DFT results

Formula, Theory, Remark, Energy of substitutional Sc relative to the lowest-energy Sc configuration there [eV], Relative stability of the Sc_Ru–V_Ru pair (energy above the most stable Sc state there) [eV]
Sc diffusion in bulk hcp Ru, GGA-PBEsol, the same calculation in r2SCAN missed its lab check, 0.00, 2.67